Calculated properties

## AuAg₂In (space group F222)
DFT-PBEsol results
density of electronic states g(E) within roughly 0.4 eV on either side of the Fermi level: 0.293 states/eV per atom

## LaAg₂Al₂ (space group I4/mmm), +1.5% biaxial strain in the (110) plane
DFT-HSE06 results
lowest zone-centre optic mode frequency (negative when imaginary): 58.62 cm^-1

## In₂AlPSb₂ (space group P3m1)
AK13 results
CBM effective mass: 0.08 m0

## Cd₅Hg₂S₆Se (space group Imm2)
Stillinger-Weber (force field) results
K_0: 61 GPa

## Sn2C3Si3 (space group Cmm2)
DFT-HSE06 results
mean atomic volume: 15.6 Å^3/atom

## Ir₄Ga₃Ge (space group P4/mmm)
DFT-HSE06 results
heat of formation: -0.42 eV atom⁻¹

## SrIrSn (space group P4/nmm)
DFT-HSE06 results
calculated band gap: 0.00 eV

## IrGe (space group P6₃/mmc), on the lattice of IrSn
DFT-r2SCAN results
⟨d_NN⟩: 2.703 angstrom
average of the 6 shortest interatomic distances from the Ge site: 2.703 angstrom

## CoAu₂CuSn₂ (space group Immm), +1.5% uniaxial strain along [100]
DFT-PBEsol results
remark: not the ground state; without LO-TO splitting
highest Γ-point phonon frequency: 197 cm^-1

## Li₂Cu₂SeTe (space group P-6m2)
DFT-HSE06 results
mean atomic volume: 18.7 Å^3/atom

## rock-salt CaO (space group Fm-3m), at 12 GPa
DFT-HSE06 results
calculated band gap: 5.29 eV
experimental value: CaO (Fm-3m) at ambient pressure: band gap 6.9 eV (direct, from optical data)

## TiRuRhAl (space group P4mm)
DFT-r2SCAN results
heat of formation: -1.00 eV atom⁻¹

## BaSrGaGe (space group Amm2)
PET-OMat-S (machine-learned potential) results
remark: without LO-TO splitting
highest Γ-point phonon frequency: 168 cm^-1

## Na2PtI2Br4 (space group P-1)
PET-MAD-S 1.6+D3(BJ) (machine-learned potential) results
VRH shear modulus G: 8.10 GPa
Young's modulus (Voigt–Reuss–Hill average): 21.06 GPa
ω_max(Γ) of the simulation cell: 218.7 cm^-1
formation energy referenced to the R-3 phases of Na₂PtI₆ and Na₂PtBr₆: 8.313 meV atom⁻¹
Voigt-Reuss-Hill Poisson ratio ν_VRH: 0.299

## BaPd2Au (space group R-3m)
DFT-PBEsol results
lowest zone-centre optic mode frequency (negative when imaginary): 39.26 cm^-1
phonon resistivity ρ_ph perpendicular to c at T = 300 K: 6.630 micro-ohm cm
ρ_ph(300 K) along c: 47.91 micro-ohm cm
electron-phonon interaction constant lambda: 0.210
electron MFP at 300 K: 16.96 nm

## VWAuPt (space group Pmmm)
DFT-HSE06 results
polycrystalline transverse sound velocity: 2.567 km s⁻¹
Debye temperature derived from elastic moduli: 346.6 K